Calculated properties

Crystal  Symmetry  Case  Method  Remark  IP [eV]
ordered K0.4Li0.6Br(010) surface  C2/m  6.3 Å thin film  hybrid DFT (HSE06)  -  6.60
At2Br  C2  two-dimensional (2D) nanosheet, 2 ML  HSE06+D3(BJ)  -  6.53
ScVO3  Pnma  (001) surface, 5.0 Å film  DFT (r2SCAN)  -  4.10
Cs2AuBr7  I4/mmm  (100) surface, 4.0 Å film  DFT (r2SCAN)  -  6.03
BaGaAlTe4  -  (100) film, about 8 Å thick (on the ordered crystal's own axes), with Se for the outermost Te  DFT-LDA  -  5.69
TlHBr2  I4/mcm  (100) surface, 7.3 Å film  HISS  -  6.94
CuInS2 (copper indium sulfide)  -  thin (010)-oriented layer, roughly 8 angstroms thick, using the ordered phase's crystallographic axes, outermost sulfur atoms replaced by selenium  hybrid DFT (HSE06)  -  5.88
BeZnTe2(010) surface  Cm  10.3 Å thin film  hybrid DFT (HSE06)  -  5.73
Ca3N2 (calcium nitride)  P-3m1  (11-20) slab, 5.8 Å thin film  DFT (r2SCAN)  -  2.97
Li5CuO4(100) surface  C2/m  4.5 Å thin film  HSEsol  -  6.61
NaTl2AlF6  Fm-3m  (110) surface, 11.7 Å film  r²SCAN+rVV10  -  7.02
Cd2GeSe4  I-42m  (101) surface, 21.0 Å film  hybrid DFT (HSE06)  -  6.46
MgZn2S2Se  Imm2  (100) surface, 9.7 Å film  hybrid DFT (HSE06)  -  6.56
RbTiSe2  -  thin (001)-oriented layer, roughly 8 angstroms thick, using the ordered phase's crystallographic axes, outermost selenium atoms replaced by sulfur  HISS  -  5.31
TiCl2 (titanium dichloride)  R3m  two-dimensional (2D) nanosheet, 4 ML  r²SCAN+rVV10  doubtful  4.39
ordered Cd0.2Hg0.2Zn0.6Te(11-20) surface  R3m  4.4 Å thin film  DFT (r2SCAN)  -  5.56